Computed values

At the DFT-LDA level, orthorhombic CaNb₂IrPt in #42 (remark: doubtful: it includes the strain energy of another functional's geometry) shows a CaNb₂Ir₂–CaNb₂Pt₂ mixing energy (I4/mmm endmembers as reference) of 8.983 meV atom⁻¹.